gas-phase dissociation SnMe3(dmae)⁺ → SnMe3⁺ + dmae, dmae: 2-dimethylaminoethoxo / ωB97M-V//ωB97X-D3(BJ) (remark: not checked against measurements) / dissociation energy at 0 K 2.73 eV
gas-phase dissociation InMe3⁻ → InMe2 + CH3⁻ / ωB97M-V//ωB97X-D3(BJ) (remark: not checked against measurements) / dissociation energy at 0 K 2.89 eV